{"formula": "TiTa₂Rh", "sg": "P4mm", "xc": "r2SCAN", "bulk modulus [GPa]": 202}
{"formula": "Mg₆PtCu₅", "sg": "Cmmm", "xc": "r2SCAN", "bulk modulus [GPa]": 84}
{"formula": "shandite-type Co₃Sn₂S₂", "xc": "r2SCAN", "bulk modulus [GPa]": 113}
{"formula": "Sc₃Cu₂Al₇", "sg": "R3̄m", "xc": "r2SCAN", "bulk modulus [GPa]": 102}
{"formula": "Pr₃OsO₇", "sg": "Cmcm", "xc": "r2SCAN", "bulk modulus [GPa]": 136}
{"formula": "CsNd2CuSe4", "sg": "Cmcm", "xc": "r2SCAN+rVV10", "bulk modulus [GPa]": 48}
{"formula": "antiferroelectric Pb₂MgWO₆", "xc": "r2SCAN", "bulk modulus [GPa]": 98}
{"formula": "Mg₆NiMnO₈", "sg": "P4/mmm", "xc": "r2SCAN+U", "bulk modulus [GPa]": 169}